Computed values

We ran N12 on Ga substituting for In (site 1 of 2) in Pd12In3Sn (P4/mmm) (1 in 6) and found that its electronic density of states near the Fermi level (within about 0.4 eV) is 0.713 states/eV per atom. When Ca₅Mg (P6̄m2) is calculated with HSE06, the electronic density of states near the Fermi level (within about 0.4 eV) is 0.921 states/eV per atom.